Calculated properties

TiV2Si6 (C222) by DFT-r2SCAN → lattice constant a 4.603 Å, lattice constant b 7.936 Å, lattice constant c 6.387 Å, density 4.530 g/cm³, mean distance to the nearest neighbour 2.489 Å, shortest distance between two atoms 2.469 Å
MgTiAu4 (Cmmm), (010) surface, 17.2 Å film by MS-PBEl → density of states within about 0.2 eV of the Fermi level 0.539 states/eV per atom